trigonal Cu7Si2 [P-3m1, #164] was studied in r2SCAN, where its interband ε2 at 3 eV equals 15 and its interband ε2 at 5 eV equals 7.0.

Within r2SCAN, hexagonal Al3IrMg3Ge2 [P-62m, #189] is found to have an interband ε2 at 3 eV of 20 and an interband ε2 at 5 eV of 9.0.

monoclinic Y6As3PS2 [C2/m, #12] was studied in r2SCAN, where its interband ε2 at 3 eV equals 7.4 and its interband ε2 at 5 eV equals 8.2.

Within r2SCAN, hexagonal AuNiNb [P-6m2, #187] is found to have an interband ε2 at 0.5 eV of 30, an interband ε2 at 0.75 eV of 27, an interband ε2 at 1 eV of 24, an interband ε2 at 1.25 eV of 21, an interband ε2 at 1.5 eV of 25 and an interband ε2 at 2 eV of 36.

Within r2SCAN, orthorhombic SnCu2Ca2 [Immm, #71] is found to have an interband ε2 at 3 eV of 7.6 and an interband ε2 at 5 eV of 6.0.

orthorhombic Pt4Sr3Sb4 [Immm, #71] was studied in r2SCAN+rVV10, where its interband ε2 at 3 eV equals 8.4 and its interband ε2 at 5 eV equals 6.3.

Within r2SCAN, tetragonal Ni2FeTa [P4/mmm, #123] is found to have an interband ε2 at 3 eV of 27 and an interband ε2 at 5 eV of 9.8.

monoclinic Ga2ZnMg6 [C2/m, #12] was studied in r2SCAN, where its interband ε2 at 0.5 eV equals 128, its interband ε2 at 0.75 eV equals 83, its interband ε2 at 1 eV equals 59, its interband ε2 at 1.25 eV equals 49, its interband ε2 at 1.5 eV equals 38 and its interband ε2 at 2 eV equals 19.

orthorhombic ScPTe [Pnma, #62] was studied in r2SCAN, where its interband ε2 at 3 eV equals 21 and its interband ε2 at 5 eV equals 12.

Within r2SCAN, fcc Ir [Fm-3m] is found to have an interband ε2 at 3 eV of 18 and an interband ε2 at 5 eV of 7.3.

monoclinic MoNb6 [C2/m, #12] was studied in r2SCAN, where its interband ε2 at 3 eV equals 19 and its interband ε2 at 5 eV equals 21.

Within r2SCAN, Ba3CuGa4 [Pmmn] is found to have an interband ε2 at 3 eV of 12 and an interband ε2 at 5 eV of 5.2.

Within r2SCAN, HfCo3Si2 [P6/mmm] is found to have an interband ε2 at 0.5 eV of 16, an interband ε2 at 0.75 eV of 20, an interband ε2 at 1 eV of 29, an interband ε2 at 1.25 eV of 34, an interband ε2 at 1.5 eV of 23 and an interband ε2 at 2 eV of 19.

Within r2SCAN, orthorhombic Rh5Ti2As [Pbam, #55] is found to have an interband ε2 at 0.5 eV of 54, an interband ε2 at 0.75 eV of 47, an interband ε2 at 1 eV of 35, an interband ε2 at 1.25 eV of 31, an interband ε2 at 1.5 eV of 30 and an interband ε2 at 2 eV of 31.

Within r2SCAN, cubic Pd20La3Si6 [Fm-3m, #225] is found to have an interband ε2 at 3 eV of 13 and an interband ε2 at 5 eV of 6.5.

Within r2SCAN, orthorhombic Ga8Ag3Ca3 [Immm, #71] is found to have an interband ε2 at 0.5 eV of 32, an interband ε2 at 0.75 eV of 27, an interband ε2 at 1 eV of 34, an interband ε2 at 1.25 eV of 26, an interband ε2 at 1.5 eV of 29 and an interband ε2 at 2 eV of 29.